DFT results

crystal  case  functional  shortest bond from adsorbate Ir to surface Ir [Å]  shortest bond from adsorbate C to surface Ir [Å]  longest C-C bond length within the adsorbate [Å]  longest Ir-C bond length within the adsorbate [Å]
Ir(cyclo[CCH2CH2CHCHCH2CH2CH])(MeCp) adsorbed on Ir(111) precovered with 5.0 O per nm²  1.61 nm² cell  rev-vdW-DF2  2.57  2.04  1.55  2.23